Computed values

PdAgO2 (space group C2/m), (100) surface, 5.7 Å film by PBEsol => calculated band gap 0.32 eV
monoclinic ScGa2AlO6 (001) surface (space group C2/c), t_film = 7.7 Å by LDA => calculated band gap 2.39 eV
rhombohedral CdI2 (space group R-3m) by HISS => calculated band gap 3.67 eV; vs experiment: CdI2 (phase not stated): band gap = 3.1 eV (bulk)
rhombohedral In3Ga2As4Sb (space group R3m) by HISS => calculated band gap 0.00 eV
tetragonal SrLa2S2F4 (100) surface (space group I4/mmm), t_film = 8.0 Å by HISS => calculated band gap 3.92 eV
monoclinic RbSnCl3 (100) surface (space group P21/m), t_film = 10.9 Å by HISS => calculated band gap 4.50 eV
RuCuO4, slab model of the (010) surface, ~9 Å slab cut parallel to {100} of the tetragonal parent structure, with S occupying the outermost O sites by HSE06 => calculated band gap 0.00 eV
tetragonal WRh2 (001) surface (space group I41/amd), t_film = 22.9 Å by HSE06 => calculated band gap 0.00 eV
rhombohedral BaPdInGa (11-20) surface (space group R3m), t_film = 6.7 Å by rMS-RPBEl => calculated band gap 0.00 eV
SrPS4 (space group P-1), (001) surface, 14.9 Å film by HSE12 => calculated band gap 4.01 eV
tetragonal YPt2GaSi (100) surface (space group P4/nmm), t_film = 4.1 Å by PBEsol => calculated band gap 0.00 eV
orthorhombic Mg2PtPd3 (010) surface (space group Cmmm), t_film = 6.1 Å by HSE06 => calculated band gap 0.00 eV